DFT results

Calculations on PdPt2Pb7 in Fmm2 with DFT (PBEsol) yield a near-Fermi-level density of states (DOS, window half-width ≈ 0.4 eV) of 0.488 states/eV per atom.